Compound & Case & Theory & Result \\
\hline
zircon (ZrSiO4) & hydrogen interstitial neighboring the silicon vacancy, -3 charge state, slightly distorted from Cs to C1 symmetry & r2SCAN meta-GGA & hydrogen–oxygen bond distance in the defect center 0.980 angstrom; H···A distance (A = nearest acceptor faced by the defect H, here O) 2.033 angstrom; net μ_spin 0 Bohr magnetons \\
theta-aluminum(III) oxide & hydrogen interstitial neighboring the aluminum vacancy, q = -2, point group Cs & PBEsol at r2SCAN's lattice & H–O bond length at the defect (100-site supercell, single k-point) 0.979 angstrom; d(H···O) to the closest acceptor faced by the defect H (100-site supercell, 1 k-point) 2.151 angstrom \\